At the DD-RSH-CAM level, interstitial Mn in 3C-SiC in F-43m (remark: this charge state isn't settled) shows a distance from the Mn atom to its nearest neighbour, C (charge +2) of 1.96 Å.

According to r²SCAN, interstitial Mn in C in Fd-3m has a distance from the Mn atom to its nearest neighbour, C (charge +1) of 1.74 Å, a distance from the Mn atom to its nearest neighbour, C (charge 0) of 1.74 Å, a distance from the Mn atom to its nearest neighbour, C (charge -1) of 1.72 Å and a distance from the Mn atom to its nearest neighbour, C (charge -2) of 1.71 Å.